Calculated properties

formula & space group & system & functional & remark & vacuum work function [eV] & experiment \\
\hline
hcp Pd & P63/mmc & (10-10) surface, 9.4 Å film & PBEsol & doubtful: the cells may differ in a second way, such as a distortion that only some of them made, so their differences needn't come from the stated change & 5.28 & Pd (Fm-3m): work function = 4.97 eV (after 1000 h outgassing at 900 K, photoelectric) \\